Computed values

tetragonal rutile tin(IV) oxide, vanadium on the Sn site, charge 0, spin 1/2, about D2h symmetry, nucleus: Sn with 6 O at 2.05 to 2.08 Å, 3.17 Å from the atom with the most spin, mean of 2 alike; r2SCAN on HSE06 geometries (remark: the isotropic part lacks core polarization); Fermi contact term of the ¹¹⁹Sn hyperfine interaction -710 MHz; ¹¹⁹Sn dipolar hyperfine coupling T (A∥ = a_iso + 2T) -7.29 MHz